Formula, Symmetry, Method, Remark, Energy of mixing from SnF4 and TiF4 in the I4/mmm structure [meV/atom]
TiSnF8, Cmmm, vdW-DF-cx, doubtful: the cell and its end members may not have kept one structure, 0.581